Calculated properties

Q: What does DD-PBE0 give for Sn3GeS8 (space group P1)?
A: The theoretical band gap is 3.1 eV.

In the lab, CGeTi2 (P63/mmc) shows a density of 5.68 g/cm³ (theoretical density from lattice parameters).
Q: What does r²SCAN give for CGeTi2 (space group R3m, rhombohedral)?
A: The a-axis lattice constant is 3.066 angstrom, the lattice parameter c is 19.66 angstrom, the calculated density is 5.615 g cm⁻³ and the mean nearest-neighbour (NN) spacing is 2.271 angstrom.